First-principles data

## TlBiNiCl6 (P312)
r2SCAN+U+rVV10 results
calculated energy band gap: 2.82 eV

## Zn4Ga5Al2 (Immm)
r²SCAN results
calculated energy band gap: 0.00 eV